Computed values

Q: What does DFT (r2SCAN) give for In8Ag3Y3 [Immm]?
A: The R at λ = 450 nm is 62 %, the R at λ = 550 nm is 61 %, the R at λ = 633 nm is 61 % and the R at λ = 650 nm is 62 %.

Q: What does DFT (r2SCAN) give for IrAlO4 [I4_1md]?
A: The cell volume per atom is 9.7 Å^3/atom.

Task: estimate the r2SCAN+U result for VMgY2O6 [P2_1/c].
Answer: ΔE_hull 5 meV atom⁻¹ and ρ 5.23 g cm⁻³

Q: What does DFT (r2SCAN) give for ThBe13 [Fm-3c]?
A: The dip position in the reflection spectrum is 600 nm and the reflectance at the dip minimum is 47 %.

Q: What does DFT (r2SCAN) give for PaTc2Al [P4/mmm]?
A: The Pa 6d PDOS per atom integrated over occupied states is 3.3, the band center ε_6d − EF of occupied Pa states is -3.05 eV, the Pa 5f PDOS per atom integrated over occupied states is 1.8, the band center ε_5f − EF of occupied Pa states is -1.52 eV, the Tc 4d PDOS per atom integrated over occupied states is 6.1 and the band center ε_4d − EF of occupied Tc states is -2.03 eV.

Task: estimate the DFT (r2SCAN) result for Nb12PdGa3 [Pmmm].
Answer: interband part of Im ε(ω) at a photon energy of 0.5 eV 153, interband part of Im ε(ω) at a photon energy of 0.75 eV 74, interband part of Im ε(ω) at a photon energy of 1 eV 47, interband part of Im ε(ω) at a photon energy of 1.25 eV 41, interband part of Im ε(ω) at a photon energy of 1.5 eV 36 and interband part of Im ε(ω) at a photon energy of 2 eV 30

Task: estimate the DFT (r2SCAN) result for V3CoRh6 [P21/m].
Answer: unscreened plasma frequency 2.87 eV, r.m.s. Fermi speed 2.35 ×10⁵ m/s, ρλ 15.9 ×10⁻¹⁶ Ω m², plasma frequency along the direction where it is lowest 2.18 eV, plasma frequency along the direction where it is highest 3.30 eV and ρλ product along the best axis 12.0 ×10⁻¹⁶ Ω m²

Task: estimate the DFT (r2SCAN) result for Ni3Rh2Pt4 [C2/m].
Answer: Ni 3d PDOS per atom integrated over occupied states 8.7, band center ε_3d − EF of occupied Ni states -2.11 eV, Rh 4d PDOS per atom integrated over occupied states 8.2, band center ε_4d − EF of occupied Rh states -3.00 eV, Pt 5d PDOS per atom integrated over occupied states 8.9 and band center ε_5d − EF of occupied Pt states -3.72 eV